Crystal & Symmetry & Method & Magnetic moment [μB/atom] \\
\hline
alpha-TiNBr & Pmmn & HSE06+D3 & 0.00 \\
NaSc4Se5 & P63/mmc & r²SCAN+rVV10 & 0.00 \\
LiSr$_{2}$Pt$_{2}$ & Immm & r2SCAN & 0.00 \\
SiClF2 & P21/c & r²SCAN+rVV10 & 0.00 \\
AuBiPo$_{2}$ & R$\bar{3}$m & r²SCAN+rVV10 & 0.00 \\
LiNiAl$_{5}$ & P4/mmm & r2SCAN & 0.00 \\
CaBeAl$_{2}$Si & I4mm & r2SCAN & 0.00 \\
LiAlF4 & C2/c & r²SCAN+rVV10 & 0.00 \\
TcPt$_{2}$ & I4/mmm & r2SCAN & 0.00 \\
SrPd$_{2}$Ga$_{2}$ & I4/mmm & PBEsol & 0.00 \\
Lu$_{3}$ScS$_{2}$Br$_{4}$ & P3m1 & r²SCAN+rVV10 & 0.00 \\
TiVO2(OH)4 & C2 & r²SCAN+rVV10 & 0.00 \\